1. aluminum trifluoride (AlF₃), recoiling Al atom, 176-atom α-AlF₃ supercell at 0 K, 6-fold F-coordinated recoil atom, direction ≈ [11-20] + 3°, 38° to the nearest bond, b = 0.2 Å for the Al atom 4.8 Å ahead, one trajectory, T_recoil = 61.6 eV: HSE06 on r2SCAN geometries (remark: not checked against measurements) energy stored in the relaxed damage 11.07 eV
2. boron nitride (BN) (F-43m), recoiling B atom, primary knock-on atom with 4 bonds to N, initial kinetic energy 117 eV, directed along [-1 1 0.2], 43° from head-on with a bonded neighbor, aimed 0.3 Å wide of the B atom 2.5 Å ahead, one 184-atom simulation at 0 K: HSE06 on r2SCAN geometries (remark: not checked against measurements) energy stored in the relaxed damage 30.10 eV
3. WS2, recoiling W atom, 2H polytype, bonded to 6 S, 150-atom cell at 0 K, at r2SCAN+rVV10's lattice, kicked along [0.69 0.31 -1 -0.51], 31° from pointing at a bonded neighbour, on a line that passes 1.2 Å from the S atom 2.1 Å ahead: r2SCAN molecular dynamics (remark: not checked against measurements) energy stored in the relaxed damage (after a recoil of 17.2 eV) 9.53 eV
4. gallium(III) phosphide (GaP) (F-43m), recoiling Ga atom, struck atom bonded to 4 P, 27.1 eV transferred, single event, 144 atoms per cell, 0 K, initial momentum along [-1 0.15 0.55], 46° off the direction to a bonded atom, P lying 4.4 Å downrange at a lateral offset of 1.1 Å: r²SCAN (remark: not checked against measurements; may depend on the cell's size, as an interstitial ended nearer an image of its vacancy; run without spin, though a magnetic state lies lower) energy stored in the relaxed damage 7.47 eV
5. gallium(III) nitride (GaN) (P6₃mc), recoiling N atom, hexagonal wurtzite lattice, struck atom bound to 4 gallium atoms, cell of 192 atoms at 0 K, knocked in the [0.45 -1 0.55 0.56] direction, 32° from heading straight for a bonded atom, initial line of flight missing the gallium atom 1.6 Å ahead by 1.0 Å: r2SCAN molecular dynamics (remark: not checked against measurements) energy stored in the relaxed damage (after a recoil of 15.7 eV) 7.48 eV, energy stored in the relaxed damage (after a recoil of 17.2 eV) 7.47 eV
6. hafnium dioxide (HfO₂), recoiling Hf atom, baddeleyite-type monoclinic phase, a < b < c, β = 99°, 7 O neighbours, 192 atoms at 0 K, PKA launched ≈3° from [-100], at 46° to the closest bond vector, impact parameter 0.9 Å to the O atom 3.4 Å along the path: r2SCAN molecular dynamics (remark: not checked against measurements) energy stored in the relaxed damage (after a recoil of 46.9 eV) 11.92 eV, energy stored in the relaxed damage (after a recoil of 51.4 eV) 11.93 eV
7. AlSb (F-43m), recoiling Al atom, bonded to 4 Sb, 144-atom cell at 0 K, kicked along [-1 0.15 0.55], 46° from pointing at a bonded neighbour, on a line that passes 1.2 Å from the Sb atom 5.0 Å ahead, one trajectory after a recoil of 20.6 eV: r²SCAN (remark: not checked against measurements) energy stored in the relaxed damage 4.64 eV
8. ordered In₀.₅Ga₀.₅As, recoiling In atom, near-[100] kick (about 3° off) in CuAu-ordered zinc blende, 144-atom cell, T = 0 K, struck atom bonded to 4 As, 56° from the nearest bond, line passing 1.9 Å from the As atom 4.5 Å ahead: r2SCAN molecular dynamics (remark: not checked against measurements) energy stored in the relaxed damage (after a recoil of 18.8 eV) 5.25 eV, energy stored in the relaxed damage (after a recoil of 20.6 eV) 5.25 eV